| crystal | system | functional | remark | isotropic hyperfine interaction with the indium-115 nucleus [MHz] | smallest-magnitude principal value of the ¹¹⁵In hyperfine tensor [MHz] | intermediate-magnitude principal value of the ¹¹⁵In hyperfine tensor [MHz] | principal value of A(¹¹⁵In) with the largest magnitude [MHz] |
|---|---|---|---|---|---|---|---|
| a-InZnO (In:Zn = 1:5) | In atom (neighbours O at 2.13, 2.13, 2.15, 2.19 and 2.20 Å; nearest metal Zn at 2.96 Å; 5.37 Å from the defect) at an O vacancy with one H 2.0 Å away (charge 0; as H on metal; the missing O was bonded to 4 Zn; the metals nearest to the vacant site are Zn at 1.9 Å, Zn at 1.9 Å, Zn at 2.3 Å, Zn at 2.4 Å and Zn at 3.4 Å) | HSE06 on r2SCAN geometries | not checked against measurements; a learned potential made the glass; it may ionize in a larger cell; this method's Ga and In couplings were 30 to 70% too small in two measured radicals; the isotropic part lacks core polarization; this form is never the stable one in HSE06 | 54.6 | 53.6 | 53.7 | 56.6 |
| amorphous InGaZnO4 of low density (5.53 g/cm³) | In atom (neighbours O at 2.11, 2.14, 2.16, 2.26, 2.27 and 2.35 Å; nearest metal Zn at 3.00 Å; 5.82 Å from the defect) at an O vacancy holding one H (charge 0; as H on metal; the missing O was bonded to 1 Ga and 2 Zn; nearest metals Zn at 1.6 Å, Zn at 1.8 Å, Ga at 2.2 Å, Zn at 3.3 Å and Ga at 3.3 Å) | LAK on r2SCAN geometries | not checked against measurements; a learned potential made the glass; the isotropic part lacks core polarization; this form is never the stable one in HSE06 | 38.7 | 36.8 | 37.0 | 42.3 |
| amorphous In-Ga-Zn oxide (In:Ga:Zn = 5:1:6) | In atom (neighbours O at 2.13, 2.14, 2.16, 2.19, 2.31 and 2.35 Å; nearest metal Zn at 3.00 Å; 5.01 Å from the defect) at an O vacancy holding one H (charge 0; as H on metal; the missing O was bonded to 2 In and 2 Zn; nearest metals In at 1.7 Å, In at 2.1 Å, Zn at 2.5 Å, Zn at 2.7 Å and Zn at 2.9 Å) | LAK on r2SCAN geometries | not checked against measurements; a learned potential made the glass; it may ionize in a larger cell; the isotropic part lacks core polarization; this form is never the stable one in HSE06 | 34.7 | 33.1 | 33.2 | 37.7 |
| a-In–Ga–Zn–O with cation ratio In:Ga:Zn = 5:1:3 | In atom (neighbours O at 2.10, 2.10, 2.11, 2.16 and 2.45 Å; nearest metal In at 3.09 Å; 4.9 Å from the defect) at an O vacancy holding one H (charge 0; as H on metal; the missing O was bonded to 1 Ga and 2 Zn; nearest metals Zn at 1.6 Å, Zn at 2.0 Å, Ga at 2.3 Å, In at 3.1 Å and Ga at 3.4 Å) | LAK on r2SCAN geometries | not checked against measurements; a learned potential made the glass; it may ionize in a larger cell; the isotropic part lacks core polarization; this form is never the stable one in HSE06 | 134 | 125 | 127 | 149 |
| amorphous In-Ga oxide (In:Ga = 2:1) | In atom (neighbours O at 2.13, 2.13, 2.16, 2.16, 2.29 and 2.43 Å; nearest metal Ga at 3.02 Å; 3.85 Å from the defect) at an O vacancy (charge +1; the missing O was bonded to 2 In and 1 Ga; nearest metals In at 2.0 Å, Ga at 2.0 Å, In at 2.0 Å, In at 3.5 Å and In at 3.9 Å) | HSE06 on r2SCAN geometries | not checked against measurements; a learned potential made the glass; the structure isn't a minimum in HSE06; it may ionize in a larger cell; this method's Ga and In couplings were 30 to 70% too small in two measured radicals; the isotropic part lacks core polarization; this form is never the stable one in HSE06 | 115 | 114 | 115 | 116 |
| amorphous In-Ga-Zn oxide (In:Ga:Zn = 2:3:1) | In atom (neighbours O at 2.16, 2.17, 2.18, 2.20, 2.22 and 2.28 Å; nearest metal Ga at 3.24 Å; 5.4 Å from the defect) at an O vacancy holding one H (charge 0; as H on metal; the missing O was bonded to 2 In and 2 Ga; nearest metals Ga at 2.0 Å, Ga at 2.0 Å, In at 2.5 Å, In at 2.5 Å and In at 3.5 Å) | DFT (r2SCAN) | not checked against measurements; a learned potential made the glass; this method's Ga and In couplings were 30 to 70% too small in two measured radicals; the isotropic part lacks core polarization; this form is never the stable one in HSE06 | 107 | 104 | 104 | 113 |
| a-In–Ga–Zn–O with cation ratio In:Ga:Zn = 2:1:3 | In atom (neighbours O at 2.06, 2.09, 2.11, 2.23 and 2.23 Å; nearest metal Ga at 3.00 Å; 3.19 Å from the defect) at an O vacancy with one H 3.5 Å away (charge 0; as H on metal; the missing O was bonded to 1 Ga and 3 Zn; the metals nearest to the vacant site are Zn at 1.6 Å, Zn at 2.0 Å, Zn at 2.0 Å, Zn at 2.2 Å and Zn at 3.2 Å) | LAK on r2SCAN geometries | not checked against measurements; a learned potential made the glass; the isotropic part lacks core polarization; this form is never the stable one in HSE06 | 33.0 | 23.0 | 25.0 | 50.0 |
| amorphous In-Ga-Zn oxide (In:Ga:Zn = 4:1:1) | In atom (neighbours O at 2.08, 2.11, 2.11 and 2.24 Å; nearest metal Ga at 2.66 Å; 3.11 Å from the defect) at an O vacancy holding one H (charge 0; as H on metal; the missing O was bonded to 3 In; nearest metals In at 1.9 Å, In at 2.3 Å, In at 2.8 Å, In at 3.1 Å and Ga at 3.1 Å) | HSE06 on r2SCAN geometries | not checked against measurements; a learned potential made the glass; the structure isn't a minimum in HSE06; this method's Ga and In couplings were 30 to 70% too small in two measured radicals; the isotropic part lacks core polarization; this form is never the stable one in HSE06 | 2215 | 2144 | 2147 | 2353 |